Computed values

Calculations on the (110) face of B2 RuHf (#221) (13.6 Å film) with r2SCAN yield a workfunction of 4.3 eV.
Calculations on the (100) face of Sc4SiPS2 (#119) (10.5 Å film) with r2SCAN yield a workfunction of 3.6 eV.
With r2SCAN, we obtain for the (100) face of Mo3Nb2 (#12) (12.9 Å film) a workfunction of 3.6 eV.
With PBEsol, we obtain for the (11-20) face of U2SbN2 (#164) (5.7 Å film) a workfunction of 3.3 eV.
Calculations on a (101) slab of Ga2ZrSc2 (about 12 Å thick (on the ordered crystal's own axes), with In for the outermost Ga) with r2SCAN yield a workfunction of 3.5 eV.
Calculations on the (311) face of L12 GaPu3 (6.7 Å film) with PBEsol (remark: not the ground state) yield a workfunction of 3.1 eV.
Calculations on the (10-10) face of CuAu3 (#194) (9.7 Å film) with HSE06 (remark: doubtful) yield a workfunction of 5.1 eV.
With HSE06, we obtain for the (10-11) face of Zn4AgAu2 (#166) (7.4 Å film) a workfunction of 4.2 eV.
Calculations on the (010) face of Zr8N2O (#12) (3.8 Å film) with r2SCAN yield a workfunction of 3.2 eV.
Calculations on the (10-10) face of Sc2TeSe (#166) (11.4 Å film) with HSE06 yield a workfunction of 3.7 eV.
With PBEsol, we obtain for the (111) surface of Ti6CSb2 (Fm-3m) (9.6 Å film) a workfunction of 4.1 eV.
With PBEsol, we obtain for the (001) face of InAg8Au2 (#12) (6.2 Å film) a workfunction of 4.5 eV.
With HSE06, we obtain for the (11-20) face of ZrYP2 (#166) (13.3 Å film) a workfunction of 3.5 eV.
Calculations on the (100) surface of Zr2InAl (I-4m2) (10.4 Å film) with HSE06 yield a workfunction of 3.8 eV.
With v2-sregTM, we obtain for the (10-10) face of AlNi3Ta2 (#194) (4.2 Å film) a workfunction of 4.2 eV.
With r2SCAN, we obtain for the (110) face of RhNb (#51) (6.5 Å film) a workfunction of 3.9 eV.
Calculations on the (110) face of Zr4HfC5 (#139) (4.7 Å film) with PBEsol yield a workfunction of 3.1 eV.
With SCAN, we obtain for the (11-20) surface of PbSnTe2 (R-3m) (6.7 Å film) a workfunction of 4.3 eV.
Calculations on the (11-20) face of Ag3Pt (#166) (8.4 Å film) with HISS yield a workfunction of 4.1 eV.
With HISS, we obtain for the (10-10) face of PdHfSi (#189) (18.9 Å film) a workfunction of 4.2 eV.
With HSE06, we obtain for the (100) face of CoTaZrSi2 (#119) (5.7 Å film) (remark: doubtful) a workfunction of 4.0 eV.
With HSE06, we obtain for a (010) slab of CuAu5 (about 8 Å thick ({11-20} on the underlying hexagonal axes), with Li for the outermost Au) a workfunction of 2.9 eV.
With PBEsol, we obtain for a (100) slab of NiPt2W (about 10 Å thick ({110} on the underlying tetragonal axes), with Pd for the outermost Ni) a workfunction of 5.4 eV.
With HISS, we obtain for the (100) face of Cu2Ni7La3 (#12) (8.2 Å film) a workfunction of 3.3 eV.
With PBEsol, we obtain for a neutral selenium vacancy defect (next to 2 Ti and 1 Zr) in a sheet of Ti3ZrSe8 (36-atom cell) a workfunction of 5.1 eV.
Calculations on the (010) face of Pd5Rh (#65) (11.6 Å film) with r2SCAN yield a workfunction of 5.0 eV.
Calculations on the (11-20) face of Al2YbSi2 (#164) (16.5 Å film) with r2SCAN+SOC yield a workfunction of 3.8 eV.
With r2SCAN+SOC, we obtain for the (10-10) face of Ti2CSb (#194) (11.1 Å film) a workfunction of 3.4 eV.
With HSE06, we obtain for the (111) surface of MnSb2 (Pa-3) (7.5 Å film) a workfunction of 4.7 eV.
Calculations on the (10-10) face of V7Ti5 (#164) (8.6 Å film) with HSE06 yield a workfunction of 4.0 eV.
With PBEsol, we obtain for the (10-10) face of SnFe3Hf2 (#194) (8.8 Å film) a workfunction of 4.0 eV.
With r2SCAN, we obtain for the (100) surface of SrIr2Si2 (P4/nmm) (4.1 Å film) a workfunction of 3.5 eV.